Calculated properties

A Cu-on-In substitution in PtIn$_2$ in Fm$\bar{3}$m (1 of 16 replaced) was studied in MACE-MPA-0 (machine-learned potential), where its ΔE$_{sub}$ equals 1.17 eV. NaBeP in P-6m2 was studied in PBEsol (remark: without LO-TO splitting), where its highest phonon wavenumber at q = 0 (without LO–TO splitting) equals 662 cm⁻¹. Within PET-MAD-S 1.6 (machine-learned potential), an In-on-Al substitution (5-fold site) in YAg$_2$Al$_2$ in Cmme (1 of 12 replaced) is found to have a ΔE$_{sub}$ of 0.13 eV. SnPb$_2$Cd$_2$S$_5$ in Cm was studied in MS-PBEl (remark: doubtful: it includes the strain energy of another functional's geometry), where its mixing enthalpy with respect to C2/m Pb$_3$Cd$_2$S$_5$ and C2/m Sn$_3$Cd$_2$S$_5$ equals -1.670 meV/atom.